* RuOF4 adsorbed on Ru(0001) precovered with 7.9 NH per nm², 1.02 nm² cell: rev-vdW-DF2 (remark: the layer rearranges into a higher form than its reference, and a lower one may exist) shortest bond from adsorbate Ru to surface Ru 2.52 Å, shortest bond from adsorbate F to surface Ru 2.16 Å, shortest bond from adsorbate O to surface Ru 2.02 Å, longest Ru-F bond length within the adsorbate 2.06 Å, Ru-O bond length within the adsorbate 1.96 Å